Relaxed structures from a DFT study of the aqueous cleavage of the Si-N bond of Si(NH2)2(OH)-NHSiH3 (a cluster model of silicon nitride) by acid hydrolysis with H3O⁺; 1 further explicit water

They can include metastable forms and fragments. Learned potentials proposed many of the starting structures.

The reactants' complex (14 H, 3 N, 3 O and 2 Si atoms, charge +1, singlet), relaxed in B3LYP-D4 in a continuum of water:
22
pbc="F F F"
N -1.87 0.859 -0.016
Si -0.679 -0.316 -0.223
N 0.153 -0.282 1.427
O 0.556 -0.12 -1.26
N -1.322 -1.848 -0.54
Si -0.655 -3.148 -1.49
O 2.08 2.032 -0.926
O 1.279 2.334 1.712
H -2.633 0.955 -0.684
H -1.688 1.736 0.469
H 0.564 0.658 1.636
H -0.488 -0.506 2.2
H 1.135 0.693 -1.2
H -2.23 -2.044 -0.117
H 0.759 -3.394 -1.114
H -0.698 -2.86 -2.946
H -1.467 -4.356 -1.212
H 1.847 2.273 0.001
H 0.926 -0.958 1.48
H 1.816 2.795 -1.464
H 0.635 3.038 1.894
H 1.979 2.458 2.373

The products' complex (14 H, 3 N, 3 O and 2 Si atoms, charge +1, singlet), relaxed in B3LYP-D4 in a continuum of water:
22
pbc="F F F"
N 1.458 0.068 -0.938
Si 0.058 -1.286 -0.672
N -1.295 -2.668 -0.424
O 0.115 -1.514 -2.318
N -0.528 2.479 0.438
Si -0.048 2.668 2.109
O 1.04 -2.201 0.309
O -0.992 -0.207 -0.019
H 1.784 0.499 -0.065
H 1.138 0.834 -1.54
H -2.17 -2.462 -0.918
H -1.54 -2.757 0.568
H -0.465 -2.172 -2.728
H -0.988 -3.598 -0.73
H -1.109 2.063 2.947
H 0.15 4.08 2.534
H 1.229 1.936 2.285
H 0.147 2.823 -0.25
H -1.439 2.879 0.199
H 2.287 -0.326 -1.397
H -0.77 0.761 0.103
H 1.937 -1.9 0.507

An intermediate (14 H, 3 N, 3 O and 2 Si atoms, charge +1, singlet), relaxed in B3LYP-D4 in a continuum of water:
22
pbc="F F F"
N -2.275 -0.394 1.184
Si -0.687 0.328 0.265
N 0.816 1.14 -0.728
O -1.202 1.898 0.499
N 0.367 -0.426 1.409
Si 2.087 -0.552 1.578
O 0.563 -0.763 -3.148
O -1.207 -0.479 -1.082
H -2.376 -0.088 2.158
H -2.267 -1.419 1.197
H 0.435 1.726 -1.478
H 1.446 0.478 -1.193
H -2 2.062 1.022
H -0.109 -0.94 2.151
H 2.718 -1.16 0.377
H 2.36 -1.4 2.761
H 2.728 0.778 1.766
H -0.604 -0.565 -1.858
H 0.565 -1.667 -3.5
H 1.39 1.771 -0.159
H -3.139 -0.126 0.7
H 0.392 -0.2 -3.92

An intermediate (14 H, 3 N, 3 O and 2 Si atoms, charge +1, singlet), relaxed in B3LYP-D4 in a continuum of water:
22
pbc="F F F"
N 0.776 1.527 -1.475
Si 0.067 0.863 -0.07
N -1.162 2.355 0.104
O 0.657 1.265 1.439
N -1.192 -0.319 -0.122
Si -1.255 -1.846 -0.934
O 1.603 -2.21 1.804
O 1.353 -0.614 -0.225
H 0.409 2.355 -1.936
H 1.402 1.011 -2.086
H -1.797 2.447 -0.696
H -1.752 2.271 0.939
H 1.381 0.728 1.791
H -2.095 -0.022 0.247
H -0.639 -1.78 -2.283
H -2.688 -2.211 -1.076
H -0.578 -2.941 -0.19
H 0.809 -2.763 1.897
H -0.667 3.249 0.196
H 1.664 -1.718 2.639
H 1.452 -1.241 0.57
H 2.25 -0.407 -0.535

An intermediate (14 H, 3 N, 3 O and 2 Si atoms, charge +1, singlet), relaxed in B3LYP-D4 in a continuum of water:
22
pbc="F F F"
N -0.05 0.956 2.597
Si -0.365 0.395 0.741
N -1.959 -0.077 1.136
O 0.929 -0.626 0.902
N -0.668 -0.112 -1.162
Si 0.528 0.493 -2.38
O 1.436 -2.327 -1.186
O -0.025 1.922 0.151
H -0.152 0.169 3.248
H -0.687 1.691 2.921
H -2.607 -0.506 0.483
H 1.177 -3.245 -1.008
H 1.139 -1.263 0.181
H -1.597 0.239 -1.426
H 1.869 0.53 -1.774
H 0.493 -0.433 -3.532
H 0.072 1.832 -2.796
H -0.742 -1.134 -1.227
H 2.372 -2.377 -1.434
H -2.339 -0.051 2.078
H 0.903 1.311 2.732
H 0.276 2.614 0.756

An intermediate (14 H, 3 N, 3 O and 2 Si atoms, charge +1, singlet), relaxed in B3LYP-D4 in a continuum of water:
22
pbc="F F F"
N 0.792 2.039 1.51
Si 0.249 0.457 0.443
N 0.055 -0.469 2.078
O 1.788 0.307 -0.164
N -0.079 -1.302 -0.458
Si 0.313 -1.316 -2.227
O -2.843 -0.091 -1.564
O -1.032 1.153 -0.14
H 0.017 2.38 2.089
H 1.019 2.814 0.876
H 0.892 -1.025 2.309
H -2.831 0.307 -2.447
H 2.438 1.009 -0.019
H -1.069 -1.543 -0.331
H 1.703 -1.795 -2.349
H 0.153 0.045 -2.767
H -0.62 -2.259 -2.88
H 0.45 -2.061 -0.007
H -0.73 -1.133 2.062
H -0.114 0.137 2.89
H 1.603 1.926 2.131
H -2.154 0.42 -1.035
